First-principles data

Formula, Space group, Case, Functional, Result
Al₂In₂PAsSb₂, Amm2, -, HSE06, reciprocal of the direction-averaged inverse hole effective mass 0.166 m_0; formation energy referenced to the Amm2 phases of Al₄PAsSb₂ and In₄PAsSb₂ 10.86 meV atom⁻¹
AsSeCl, C2/m, "two-dimensional (2D) nanosheet, 1 layer", rVV10, reciprocal of the direction-averaged inverse hole effective mass 0.707 m_0